Relaxed structures from a DFT study of Te on Sb's site at the Sb core of the 30° Shockley partial in AlSb (F-43m)

They can include metastable forms and reference structures, such as a clean host or a free molecule. Learned potentials proposed many of the starting structures, and made any amorphous part.

The defect in the dipole's cell (Al288Sb287Te, net moment 1 μB), relaxed in r2SCAN:
576
Lattice="23.3494 -21.4254 1.0394 22.1577 21.4254 -0.9375 0 0 17.4789" pbc="T T T"
Sb 13.611 10.247 -0.4
Al 16.154 11.129 -0.263
Al 31.295 11.149 -0.328
Sb 18.731 6.683 -0.213
Sb 26.311 6.67 -0.179
Al 21.26 7.563 -0.177
Al 28.826 7.556 -0.237
Sb 21.232 10.239 -0.19
Sb 28.792 10.23 -0.24
Al 23.758 11.124 -0.184
Sb 16.182 13.811 -0.234
Al 18.721 14.696 -0.155
Al 26.281 14.686 -0.177
Al 18.797 4.009 -0.142
Al 26.385 3.997 -0.119
Sb 23.759 13.803 -0.145
Sb 18.788 17.373 -0.061
Sb 26.292 17.375 -0.093
Al 16.526 0.446 0.043
Al 24.001 0.434 0.037
Al 21.325 18.28 -0.034
Sb 14.053 -0.467 0.1
Al 14.117 -3.145 0.285
Al 29.269 -3.118 0.252
Sb 31.912 -7.562 0.421
Sb 34.463 -3.909 0.416
Al 11.684 -6.823 0.503
Al 34.444 -6.613 0.523
Sb 11.679 -4.191 0.51
Sb 9.139 -7.618 0.647
Al 6.659 -3.225 0.772
Al 37.024 -3.065 0.911
Te 6.769 -0.457 0.976
Al 4.249 0.484 1.042
Sb 44.892 -0.465 1.171
Al 42.393 0.449 1.235
Sb 4.621 3.133 1.32
Sb 37.192 -0.405 1.369
Al 7.186 4.005 1.408
Sb 7.243 6.685 1.5
Al 37.577 4.079 1.617
Sb 37.62 6.74 1.656
Al 9.797 7.545 1.698
Sb 12.435 3.065 1.829
Sb 35.071 3.259 1.809
Al 32.586 7.622 1.805
Sb 32.568 10.283 1.831
Al 12.345 11.172 1.76
Al 14.963 3.998 1.95
Sb 14.91 6.678 1.867
Sb 30.094 6.68 1.939
Sb 17.429 10.245 1.935
Al 30.158 4.003 2.004
Sb 22.527 6.671 2.016
Al 17.447 7.566 1.958
Al 25.048 7.556 2.007
Sb 25.013 10.23 1.997
Al 19.963 11.128 1.992
Al 27.531 11.114 1.953
Sb 19.978 13.806 2.032
Sb 27.522 13.788 1.993
Sb 10.366 -0.654 2.117
Sb 32.741 -0.453 2.118
Sb 20.075 3.114 2.065
Sb 27.653 3.107 2.069
Al 22.598 3.997 2.079
Al 22.506 14.695 2.052
Sb 22.556 17.373 2.145
Al 25.079 18.276 2.132
Sb 25.303 -0.46 2.216
Al 20.231 0.444 2.234
Al 27.813 0.435 2.179
Sb 17.723 -0.449 2.276
Al 12.753 0.427 2.256
Sb 20.399 -18.297 2.397
Al 22.917 -17.389 2.361
Sb 22.991 -14.715 2.442
Al 22.99 -6.688 2.446
Sb 22.928 -4.015 2.371
Al 17.868 -3.121 2.396
Al 25.45 -3.13 2.378
Al 17.971 -13.804 2.505
Al 25.517 -13.822 2.454
Sb 17.977 -11.134 2.531
Sb 25.547 -11.146 2.482
Al 28.079 -10.262 2.531
Al 20.493 -10.247 2.483
Sb 20.47 -7.575 2.462
Sb 28.073 -7.584 2.499
Al 15.417 -6.697 2.542
Sb 15.365 -4.023 2.481
Sb 30.564 -4.012 2.479
Al 33.09 -3.076 2.531
Al 30.605 -6.689 2.58
Al 35.053 0.72 2.619
Sb 33.166 -11.183 2.688
Al 12.936 -10.283 2.67
Sb 12.92 -7.621 2.702
Sb 35.715 -7.556 2.74
Al 10.403 -3.231 2.662
Al 7.872 -6.748 2.846
Sb 7.894 -4.076 2.934
Al 38.265 -6.701 2.98
Sb 38.323 -4.022 3.071
Al 40.885 -3.144 3.171
Sb 3.096 -0.465 3.241
Al 0.593 0.459 3.292
Al 8.29 0.461 3.258
Sb 41.149 -0.475 3.401
Al 38.651 0.399 3.505
Sb 8.495 3.115 3.6
Sb 38.801 3.1 3.751
Al 11.088 3.921 3.947
Sb 11.076 6.623 3.918
Al 36.366 7.612 3.859
Al 33.867 4.18 4.005
Sb 33.828 6.82 3.996
Al 13.613 7.556 4.028
Sb 13.613 10.251 3.971
Al 31.308 11.142 4.036
Al 28.832 7.566 4.128
Sb 28.797 10.239 4.127
Al 16.152 11.137 4.109
Sb 16.173 13.821 4.14
Sb 16.256 3.107 4.174
Sb 31.426 3.107 4.175
Al 18.789 3.999 4.231
Al 26.386 3.996 4.247
Sb 18.723 6.674 4.158
Sb 26.319 6.671 4.188
Al 21.254 7.558 4.194
Sb 21.229 10.234 4.179
Al 23.755 11.122 4.186
Sb 23.762 13.799 4.226
Al 18.713 14.699 4.22
Al 26.283 14.689 4.196
Al 31.52 0.411 4.328
Sb 23.875 3.107 4.272
Sb 18.77 17.376 4.321
Sb 26.328 17.369 4.285
Al 21.305 18.282 4.344
Sb 21.534 -0.454 4.408
Sb 29.021 -0.461 4.409
Al 16.414 0.441 4.439
Al 24.038 0.436 4.391
Sb 24.164 -18.29 4.539
Al 21.658 -3.125 4.546
Sb 13.891 -0.47 4.538
Al 19.143 -17.399 4.598
Al 26.7 -17.39 4.557
Sb 26.782 -14.714 4.638
Al 21.729 -13.822 4.635
Sb 24.259 -7.581 4.64
Al 19.208 -6.69 4.648
Sb 19.147 -4.018 4.575
Sb 26.731 -4.025 4.586
Al 29.256 -3.123 4.628
Sb 19.213 -14.72 4.673
Al 29.322 -13.827 4.713
Sb 21.75 -11.145 4.664
Sb 29.36 -11.144 4.729
Al 16.719 -10.252 4.726
Al 24.274 -10.256 4.663
Sb 16.696 -7.583 4.71
Al 26.788 -6.698 4.669
Al 14.097 -3.139 4.667
Sb 14.213 -11.158 4.823
Al 31.901 -10.253 4.848
Sb 31.916 -7.558 4.789
Sb 34.482 -3.907 4.78
Al 11.638 -6.709 4.883
Al 34.45 -6.612 4.889
Sb 11.599 -4.025 4.9
Sb 9.132 -7.614 5.013
Al 6.689 -3.161 5.161
Al 35.112 0.719 5.233
Al 37.064 -3.099 5.259
Sb 6.885 -0.476 5.322
Al 4.39 0.475 5.416
Sb 44.828 -0.461 5.559
Al 42.326 0.449 5.637
Sb 37.426 -0.473 5.716
Sb 4.628 3.141 5.694
Al 7.186 4.02 5.775
Sb 7.245 6.698 5.865
Al 37.604 4.081 5.954
Sb 37.629 6.741 6.022
Sb 35.114 3.236 6.133
Al 9.797 7.553 6.066
Al 12.345 11.176 6.13
Sb 12.399 3.045 6.215
Sb 14.899 6.662 6.24
Al 32.579 7.63 6.207
Sb 32.565 10.288 6.214
Al 14.947 3.977 6.326
Al 30.148 4.007 6.341
Sb 30.088 6.683 6.307
Al 17.439 7.556 6.328
Sb 17.426 10.236 6.302
Al 27.53 11.107 6.325
Sb 20.084 3.114 6.431
Sb 27.645 3.107 6.438
Al 22.604 3.997 6.447
Sb 22.529 6.67 6.384
Al 25.05 7.553 6.373
Sb 25.012 10.226 6.366
Al 19.96 11.121 6.361
Sb 19.978 13.799 6.398
Sb 27.516 13.778 6.367
Al 22.505 14.694 6.418
Sb 32.959 -0.392 6.472
Sb 22.559 17.371 6.506
Al 25.079 18.284 6.484
Sb 17.77 -0.458 6.587
Sb 25.273 -0.464 6.605
Al 20.266 0.444 6.572
Al 27.772 0.434 6.579
Al 22.905 -17.388 6.736
Sb 22.926 -4.018 6.745
Sb 20.383 -18.296 6.771
Sb 22.986 -14.713 6.813
Al 25.514 -13.818 6.824
Sb 20.47 -7.576 6.836
Al 22.989 -6.69 6.819
Sb 15.383 -4.041 6.83
Sb 30.589 -3.989 6.843
Al 17.883 -3.129 6.752
Al 25.446 -3.133 6.751
Al 12.66 0.417 6.771
Al 17.977 -13.802 6.872
Sb 17.979 -11.133 6.903
Sb 25.548 -11.141 6.851
Al 28.082 -10.253 6.903
Al 20.494 -10.248 6.854
Sb 28.082 -7.573 6.869
Al 15.43 -6.713 6.9
Al 30.617 -6.672 6.948
Al 33.121 -3.041 6.889
Al 12.939 -10.301 7.012
Sb 12.932 -7.643 7.009
Sb 33.167 -11.176 7.058
Sb 35.711 -7.552 7.113
Al 7.869 -6.769 7.224
Al 10.379 -3.282 7.187
Sb 7.867 -4.108 7.322
Al 38.258 -6.695 7.362
Sb 38.303 -4.014 7.469
Al 40.862 -3.133 7.554
Sb 3.092 -0.456 7.559
Al 0.603 0.462 7.633
Al 7.996 0.485 7.597
Sb 10.367 -0.665 7.799
Sb 41.055 -0.456 7.818
Al 38.549 0.475 7.962
Sb 8.462 3.114 7.97
Sb 38.783 3.149 8.136
Al 36.365 7.607 8.227
Al 11.061 3.927 8.324
Al 33.866 4.057 8.348
Sb 11.066 6.627 8.289
Sb 13.611 10.25 8.339
Sb 33.852 6.729 8.354
Al 13.607 7.556 8.397
Al 31.295 11.139 8.411
Sb 16.279 3.112 8.539
Sb 31.39 3.134 8.534
Sb 18.731 6.683 8.526
Al 28.826 7.553 8.502
Sb 21.23 10.236 8.549
Sb 28.791 10.225 8.499
Al 16.154 11.131 8.476
Sb 16.18 13.812 8.506
Al 31.605 0.471 8.615
Sb 23.873 3.105 8.645
Al 18.803 4.01 8.596
Al 26.386 3.995 8.62
Sb 26.311 6.668 8.56
Al 21.26 7.562 8.562
Al 23.754 11.121 8.555
Sb 23.754 13.797 8.595
Al 18.719 14.696 8.585
Al 26.272 14.686 8.563
Sb 26.298 17.363 8.649
Sb 29.097 -0.451 8.744
Sb 18.783 17.373 8.678
Al 21.318 18.281 8.707
Sb 14.116 -0.491 8.844
Sb 21.502 -0.455 8.789
Al 24.009 0.433 8.774
Al 16.573 0.453 8.774
Sb 24.166 -18.287 8.905
Al 26.7 -17.38 8.921
Sb 19.14 -4.018 8.949
Al 21.651 -3.126 8.918
Al 19.142 -17.392 8.976
Sb 19.211 -14.714 9.046
Sb 26.781 -14.706 9.007
Al 21.729 -13.819 9.007
Sb 21.753 -11.143 9.035
Al 24.277 -10.253 9.034
Sb 24.265 -7.578 9.01
Al 19.2 -6.691 9.02
Al 26.794 -6.691 9.038
Sb 26.741 -4.016 8.954
Al 14.144 -3.172 9.027
Al 29.269 -3.118 8.991
Al 29.323 -13.828 9.084
Sb 29.359 -11.144 9.101
Al 16.71 -10.258 9.097
Sb 16.687 -7.587 9.085
Sb 14.197 -11.151 9.194
Al 31.899 -10.252 9.218
Sb 31.911 -7.557 9.161
Al 11.689 -6.87 9.237
Sb 11.713 -4.24 9.242
Sb 34.464 -3.907 9.155
Al 34.444 -6.611 9.263
Sb 9.138 -7.632 9.385
Al 6.644 -3.151 9.521
Al 37.024 -3.063 9.651
Sb 6.694 -0.459 9.709
Al 4.246 0.489 9.797
Sb 44.874 -0.463 9.913
Al 42.382 0.45 9.976
Sb 37.196 -0.404 10.108
Sb 4.606 3.145 10.066
Al 7.178 4.011 10.15
Sb 7.239 6.691 10.242
Al 37.578 4.079 10.358
Sb 37.62 6.74 10.398
Al 9.791 7.553 10.439
Sb 35.071 3.259 10.55
Al 32.585 7.619 10.545
Al 12.345 11.174 10.499
Sb 12.444 3.075 10.559
Sb 14.913 6.683 10.605
Sb 32.568 10.279 10.572
Sb 10.444 -0.673 10.748
Al 14.973 4.005 10.688
Al 30.158 4.001 10.744
Sb 30.094 6.678 10.679
Al 17.45 7.568 10.697
Al 25.049 7.555 10.746
Sb 17.43 10.246 10.674
Sb 25.014 10.229 10.736
Al 19.963 11.128 10.732
Al 27.532 11.112 10.692
Sb 27.524 13.784 10.728
Sb 20.081 3.114 10.803
Sb 27.653 3.106 10.809
Al 22.602 3.998 10.818
Sb 22.528 6.672 10.755
Sb 19.976 13.805 10.772
Al 22.503 14.696 10.79
Sb 32.741 -0.452 10.859
Al 27.813 0.434 10.92
Sb 22.553 17.372 10.883
Al 25.074 18.28 10.856
Sb 17.753 -0.453 11.007
Sb 25.303 -0.46 10.958
Al 12.833 0.445 10.964
Al 20.253 0.446 10.97
Sb 20.393 -18.296 11.137
Al 22.91 -17.386 11.102
Sb 22.93 -4.016 11.113
Al 17.885 -3.126 11.133
Al 25.451 -3.13 11.119
Sb 22.988 -14.711 11.183
Al 17.972 -13.805 11.246
Al 25.514 -13.818 11.195
Sb 25.545 -11.142 11.223
Al 20.494 -10.248 11.223
Sb 20.472 -7.576 11.204
Sb 28.072 -7.581 11.241
Al 22.991 -6.689 11.187
Sb 15.387 -4.039 11.222
Sb 30.564 -4.01 11.219
Sb 17.977 -11.135 11.272
Al 28.078 -10.258 11.274
Al 15.428 -6.712 11.28
Al 30.605 -6.687 11.321
Al 33.09 -3.075 11.271
Sb 33.166 -11.176 11.428
Al 12.941 -10.302 11.408
Sb 12.933 -7.644 11.436
Al 10.41 -3.289 11.358
Al 35.055 0.72 11.358
Sb 35.715 -7.554 11.48
Al 7.877 -6.757 11.585
Sb 7.891 -4.092 11.65
Al 38.264 -6.7 11.72
Sb 38.322 -4.021 11.811
Al 8.175 0.449 11.775
Al 40.883 -3.143 11.912
Sb 3.053 -0.461 11.974
Al 0.567 0.462 12.04
Sb 41.148 -0.474 12.147
Al 38.651 0.399 12.249
Sb 8.508 3.08 12.315
Sb 38.8 3.1 12.493
Al 36.366 7.612 12.603
Al 11.088 3.919 12.68
Al 33.868 4.18 12.746
Sb 11.077 6.622 12.65
Sb 33.828 6.82 12.737
Sb 13.613 10.251 12.709
Al 13.613 7.557 12.766
Al 16.153 11.138 12.848
Al 31.309 11.141 12.779
Sb 16.264 3.114 12.912
Sb 31.426 3.107 12.916
Sb 18.728 6.678 12.897
Sb 26.319 6.671 12.928
Al 21.257 7.56 12.933
Al 28.833 7.566 12.868
Sb 21.231 10.236 12.918
Sb 28.798 10.239 12.867
Al 23.757 11.123 12.924
Sb 16.173 13.822 12.88
Al 26.286 14.69 12.928
Sb 23.875 3.108 13.013
Al 18.796 4.003 12.97
Al 26.386 3.997 12.987
Sb 23.765 13.801 12.962
Al 18.714 14.7 12.96
Sb 26.335 17.371 13.005
Al 24.038 0.437 13.134
Al 31.52 0.411 13.068
Sb 18.77 17.376 13.061
Al 21.305 18.282 13.081
Sb 13.938 -0.472 13.237
Sb 21.533 -0.453 13.155
Sb 29.02 -0.461 13.15
Al 16.446 0.448 13.158
Sb 24.158 -18.287 13.279
Al 19.141 -17.398 13.34
Al 26.693 -17.379 13.292
Sb 19.149 -4.017 13.321
Sb 26.73 -4.023 13.328
Al 21.659 -3.124 13.288
Sb 19.212 -14.719 13.415
Sb 26.779 -14.705 13.382
Al 21.729 -13.821 13.377
Sb 21.749 -11.144 13.407
Al 24.274 -10.255 13.406
Sb 24.259 -7.58 13.382
Al 19.208 -6.689 13.39
Al 26.787 -6.697 13.411
Al 14.111 -3.144 13.393
Al 29.255 -3.123 13.369
Al 29.321 -13.827 13.456
Sb 29.36 -11.144 13.472
Al 16.719 -10.252 13.468
Sb 16.697 -7.583 13.457
Sb 31.916 -7.558 13.53
Sb 34.482 -3.907 13.52
Sb 14.213 -11.157 13.57
Al 31.901 -10.252 13.589
Al 11.645 -6.721 13.603
Al 34.45 -6.612 13.63
Sb 11.616 -4.041 13.602
Sb 9.136 -7.616 13.754
Al 6.697 -3.156 13.871
Al 37.063 -3.099 14
Sb 6.913 -0.471 13.99
Al 35.113 0.719 13.974
Al 4.408 0.469 14.102
Sb 44.825 -0.461 14.313
Al 42.324 0.449 14.386
Sb 4.632 3.134 14.418
Sb 37.426 -0.473 14.459
Al 7.196 3.993 14.493
Sb 7.252 6.677 14.598
Al 37.604 4.082 14.697
Sb 37.628 6.743 14.765
Al 9.8 7.545 14.803
Sb 12.417 3.065 14.938
Sb 35.114 3.236 14.874
Al 32.579 7.633 14.949
Al 12.344 11.174 14.869
Sb 14.906 6.672 14.978
Sb 30.088 6.685 15.048
Sb 17.429 10.242 15.041
Sb 32.566 10.292 14.957
Al 14.956 3.99 15.065
Al 30.148 4.009 15.081
Sb 22.53 6.672 15.124
Al 17.444 7.563 15.067
Al 25.051 7.555 15.113
Sb 25.014 10.229 15.105
Al 19.964 11.125 15.1
Al 27.532 11.111 15.064
Sb 19.982 13.802 15.137
Sb 27.52 13.784 15.102
Sb 32.959 -0.392 15.212
Sb 20.082 3.115 15.172
Sb 27.644 3.108 15.178
Al 22.603 3.998 15.188
Al 22.51 14.695 15.154
Sb 22.565 17.373 15.242
Al 25.088 18.279 15.203
Sb 17.753 -0.452 15.336
Sb 25.271 -0.462 15.348
Al 20.254 0.445 15.316
Al 27.77 0.435 15.32
Al 12.676 0.433 15.419
Sb 20.382 -18.296 15.512
Al 22.904 -17.388 15.474
Sb 22.924 -4.016 15.488
Al 17.875 -3.123 15.492
Al 25.444 -3.131 15.493
Sb 22.986 -14.713 15.555
Al 17.976 -13.8 15.613
Al 25.513 -13.817 15.567
Sb 17.978 -11.131 15.646
Sb 25.548 -11.14 15.594
Al 28.082 -10.254 15.644
Al 20.493 -10.246 15.596
Sb 20.468 -7.574 15.579
Sb 28.082 -7.574 15.61
Al 15.424 -6.703 15.641
Al 22.987 -6.689 15.561
Sb 15.374 -4.03 15.576
Sb 30.589 -3.989 15.583
Al 33.121 -3.041 15.629
Al 30.617 -6.672 15.688
Sb 33.168 -11.183 15.797
Al 12.936 -10.285 15.755
Sb 12.923 -7.624 15.755
Sb 35.711 -7.554 15.853
Al 10.403 -3.257 15.871
Al 7.873 -6.76 15.964
Sb 7.887 -4.09 16.034
Al 38.258 -6.697 16.102
Sb 38.304 -4.015 16.209
Al 8.102 0.476 16.22
Al 40.863 -3.134 16.294
Sb 10.436 -0.662 16.298
Sb 3.135 -0.461 16.274
Al 0.629 0.459 16.372
Sb 41.054 -0.457 16.564
Al 38.548 0.475 16.705
Sb 8.465 3.096 16.707
Sb 38.784 3.148 16.876
Sb 11.067 6.612 17.025
Al 36.362 7.616 16.968
Al 11.073 3.907 17.063
Al 33.866 4.058 17.088
Sb 33.852 6.73 17.094
Al 13.606 7.551 17.136
Sb 16.273 3.111 17.281
Sb 31.39 3.134 17.273
Al 31.605 0.472 17.355
Sb 23.871 3.106 17.386
Sb 21.491 -0.453 17.533
Sb 29.098 -0.451 17.483
Sb 24.174 -18.29 17.641
Al 26.71 -17.39 17.647
Al 19.143 -17.392 17.717
Sb 26.787 -14.715 17.746
Al 21.729 -13.819 17.748
Sb 24.265 -7.578 17.75
Sb 19.13 -4.012 17.691
Sb 26.741 -4.016 17.693
Al 21.644 -3.124 17.659
Sb 19.211 -14.714 17.786
Al 29.33 -13.84 17.815
Sb 29.362 -11.154 17.838
Sb 21.754 -11.143 17.775
Al 16.707 -10.251 17.838
Al 24.277 -10.253 17.775
Sb 16.679 -7.578 17.827
Al 19.194 -6.686 17.761
Al 26.794 -6.691 17.778
Sb 14.193 -11.14 17.937
Al 31.9 -10.257 17.956
